Simulation summary

crystal & space group & system & functional & remark & result \\
\hline
Ga2AlN3 & Pm & In substituting for Al (site 2 of 2), 1 in 8 & DFT-HSE06 & doubtful: it includes the strain energy of another functional's geometry & substitution energy 3.51 eV \\
tetragonal MgTl₂SiTe₄ & I4̄2m & point defect V(Te)[0], 32-atom cell & DD-PBE0 & - & computed widest gap near the Fermi level 0.843 eV; computed gap between filled and empty levels 0.843 eV \\
Y5Cu4Al & P4/mmm & - & DFT-r2SCAN & - & density of states within about 0.2 eV of the Fermi level 0.568 states/eV per atom \\
triclinic WReS₄ & P1̄ & 2D form, 1 layer & TM & doubtful: it includes the strain energy of another functional's geometry & energy of formation -0.63 eV/atom \\
Cs$_2$NaO$_4$V & P2$_1$/m & (010) surface plane, thickness t = 12.3 Å & DFT-r2SCAN & - & computed band gap 4.09 eV \\
Ag3Ni3TeO8 & C2/m & neutral Ag vacancy (site 2 of 2), 30-atom cell & DFT-r2SCAN & - & density of states within about 0.4 eV of the Fermi level 0.167 states/eV per atom; net spin moment of the cell 9 μB; largest spin moment on one atom 1.603 μB \\
Bi$_2$BrClO$_2$ & P4mm & two-dimensional (2D) nanosheet, 2 layers thick & PBEsol+D3(BJ) & doubtful & electron affinity 5.22 eV \\
AlMo$_2$Ti$_3$ & P4/mmm & neutral titanium on the molybdenum site, supercell size: 24 atoms, reference: pure elements & DFT-PBEsol & - & defect formation energy 0.20 eV \\
Ba$_2$NH (barium hydride nitride) & R3m & - & mBJ & - & computed widest gap near the Fermi level 2.377 eV; computed gap between filled and empty levels 2.377 eV \\
Ag6Cu5Al & Amm2 & neutral Cu vacancy (next to 4 Ag, 2 Al and 6 Cu), 36-atom cell, from the pure elements & r2SCAN+D4 & - & defect formation energy 0.88 eV \\
Nb$_3$Ru & Immm & (100) surface plane, thickness t = 9.6 Å & DFT-r2SCAN & - & mean distance to the nearest neighbour 2.635 Å; distance between the film's outermost nuclei 8.088 Å; shortest distance between two atoms 2.511 Å \\
Co$_2$GaNb$_2$Sb & I$\bar{4}$2d & - & DFT-HSE06 & - & lattice constant a 5.777 Å; lattice constant c 11.53 Å; density 8.547 g/cm³; mean distance to the nearest neighbour 2.467 Å; mean distance from Sb to its 4 nearest neighbours 2.502 Å \\
Hf$_3$PtS$_8$ & P2/m & two-dimensional (2D) nanosheet, 1-layer & r2SCAN+D3(BJ) & - & mean electron mass 0.58 m_e \\
Au$_3$Sc$_3$Sn$_2$Zn & Amm2 & - & AM05 & doubtful: it includes the strain energy of another functional's geometry & energy of formation -0.68 eV/atom \\
Co$_6$Ge$_2$Si & P$\bar{6}$2m & germanium-site arsenic, 1 in every 6 substituted & DFT-PBEsol & - & substitution energy 0.11 eV \\
Cu$_2$MoNi & P4mm & - & PET-OMat-S (machine-learned potential) & - & lowest optical phonon at the zone centre (negative if imaginary) 130.1 cm⁻¹ \\
SeZr & P6$_3$/mmc & - & HISS+SOC & - & density of states within about 0.4 eV of the Fermi level 0.262 states/eV per atom \\
GeTiZr & I4/mmm & (001) surface plane, thickness t = 7.4 Å & optB88-vdW & doubtful: it includes the strain energy of another functional's geometry & surface energy 1.85 J/m2 \\
Sc$_4$Zn & I4/mmm & zinc-site lithium, 1 in every 5 substituted & DFT-r2SCAN & - & substitution energy 1.08 eV \\
Ge$_2$LaNiZn & I$\bar{4}$m2 & zinc-site gold, 1 in every 5 substituted & DFT-r2SCAN & - & density of states within about 0.4 eV of the Fermi level 0.371 states/eV per atom \\
In2Ga3Sb5 & I-4m2 & (100) surface, 8.9 Å film & PBEsol+D3 & - & ionization energy 4.43 eV \\
Ge$_3$Ni$_2$O$_8$ & C2/m & (100) surface plane, thickness t = 9.4 Å & DFT (LDA) & - & ionization energy 5.57 eV \\
S$_2$Sb$_2$Se & - & two-dimensional (2D) nanosheet & DFT-PBEsol & - & hole mass (harmonic mean over directions) 0.626 m_e; energy of mixing from Sb2S3 and Sb2Se3 as such sheets 3.918 meV/atom \\
Al$_3$PtTi$_2$ & Cmmm & (010) surface plane, thickness t = 12.0 Å & rMS-RPBEl & - & work function 3.92 eV \\
RuTa$_8$ & I4/mmm & (110) surface plane, thickness t = 13.8 Å & r2SCAN+SOC & - & density of states within about 0.2 eV of the Fermi level 0.959 states/eV per atom \\
N$_2$Zr$_3$ & R3m & (11$\bar{2}$0) surface plane, thickness t = 8.0 Å & DFT-r2SCAN & - & surface energy 2.21 J/m2 \\
Ba$_2$Nb$_2$O$_7$ & Cmc2$_1$ & niobium-site zirconium (6-fold site), 1 in every 8 substituted & HISS & - & computed gap between filled and empty levels 2.709 eV; net spin moment of the cell 1 μB; largest spin moment on one atom 0.581 μB \\
AlCr$_4$Nb$_5$ & P4/mmm & neutral aluminum on the niobium site (8-fold site), 40-atom supercell & DFT-r2SCAN & - & density of states within about 0.4 eV of the Fermi level 0.738 states/eV per atom; spin polarisation near the Fermi level -32.05 %; net spin moment of the cell 10.5 μB; largest spin moment on one atom 1.693 μB \\
AgAuCaY & F$\bar{4}$3m & (110) surface plane, thickness t = 10.1 Å & DFT-PBEsol & - & computed band gap 0.00 eV \\
RbCrSe2 & P-3m1 & - & optB86b-vdW+U+SOC & - & net moment 0.75 μB/atom \\
BaPdAg2Ga4 & R-3m & - & vdW-DF3-opt2 & - & density of states within about 0.2 eV of the Fermi level 0.437 states/eV per atom \\
IrNiSi & F$\bar{4}$3m & (110) surface plane, thickness t = 7.7 Å & DFT-PBEsol & - & work function 5.11 eV \\